When BeIrZr (Pnma) (wavelength: 450, thickness: 10) is calculated with PBEsol, from the optical spectrum, the plasma energy of the free electrons is 3.71 eV.
When Ti2O2N (P-3m1) is calculated with r2SCAN+rVV10, from the optical spectrum, the plasma energy of the free electrons is 2.55 eV.
We ran r2SCAN, from the optical spectrum on Ac2RaTe3S3 (Pmmn) (wavelength: 1064, thickness: 10) and found that its plasma energy of the free electrons is 4.94 eV.
When half-Heusler PtMgSb is calculated with r2SCAN+rVV10, from the optical spectrum, the plasma energy of the free electrons is 6.32 eV.
When BiBaTe3 (P4/nmm) is calculated with r2SCAN, from the optical spectrum, the plasma energy of the free electrons is 5.55 eV.
When PtMgLi (F-43m) is calculated with r2SCAN, from the optical spectrum, the plasma energy of the free electrons is 5.58 eV.
When Au3Cs (R-3m) (wavelength: 633, thickness: 10) is calculated with PBEsol, from the optical spectrum, the plasma energy of the free electrons is 6.08 eV.
When Sn2Ag2K (I4/mmm) (wavelength: 633, thickness: 10) is calculated with PBEsol, from the optical spectrum, the plasma energy of the free electrons is 5.00 eV.
When Ni6NbSc (Pmm2) is calculated with r2SCAN, from the optical spectrum, the plasma energy of the free electrons is 3.17 eV.
When Sr2MgCd2 (Immm) (wavelength: 350, thickness: 10) is calculated with PBEsol, from the optical spectrum, the plasma energy of the free electrons is 4.41 eV.
We ran PBEsol, from the optical spectrum on ordered PtIn1.5Al0.5 (I-42d) (wavelength: 633, thickness: 10) and found that its plasma energy of the free electrons is 7.09 eV.
When AgTcO3 (Pm-3m) is calculated with r2SCAN, from the optical spectrum, the plasma energy of the free electrons is 3.98 eV.